## Ge2SiAs3 (space group C2/m)
r²SCAN+rVV10 results
magnetization M: 0.0 μB per atom

## MnCo5Al4 (space group P4/mmm)
r²SCAN results
remark: the magnetic order is undecided
magnetization M: 0.5 μB per atom

## Y5Hf3N8 (space group R-3m)
r²SCAN results
magnetization M: 0.0 μB per atom

## Nb3Te4 (space group P63/m)
r²SCAN results
magnetization M: 0.0 μB per atom

## olivine magnesium orthogermanate
r²SCAN+U results
magnetization M: 0.0 μB per atom

## NbMo7 (space group Fm-3m)
r²SCAN results
magnetization M: 0.0 μB per atom

## Ta4Mo3 (space group C2/m)
r²SCAN results
magnetization M: 0.0 μB per atom

## FePd8 (space group I4/mmm)
r²SCAN results
magnetization M: 0.7 μB per atom

## Sr3PdP4 (space group Immm)
r²SCAN results
magnetization M: 0.0 μB per atom

## URuSb (space group P-62m)
r²SCAN results
remark: the magnetic order is undecided
magnetization M: 0.8 μB per atom

## CaMg4Ag2 (space group I4/mmm)
r²SCAN results
magnetization M: 0.0 μB per atom

## Dy3GaTe2 (space group C2/m)
r²SCAN results
remark: 4f moments left out
magnetization M: 0.0 μB per atom